Calculated properties

SrCrCoPdP3 (Cmc21); r²SCAN; calculated energy band gap 0.00 eV
Cs4Cd2GaVSe8 (C2, no. 5); r²SCAN; V/N 35.9 Å3/atom
Rb3UTe4 (P2/c, no. 13); r2SCAN+rVV10; maximum local moment m_max 1.71 μB; volume magnetization μ_0M 0.00 T; magnetic energy difference ΔE = E_other − E_FM (lowest-energy other order) -24 meV per magnetic atom
Mg2WSe4 (P3m1); r2SCAN+rVV10; net magnetic moment μ 0.00 μB/atom